Simulation summary

PBEsol predicts that rock-salt NbC in Fm3̄m, #225 (remark: without LO-TO splitting) has a highest optical phonon frequency at Γ of 542 cm⁻¹. Measurements on it find a zone-centre TO phonon of 17 THz (zone-centre optical mode, TO and LO not distinguished).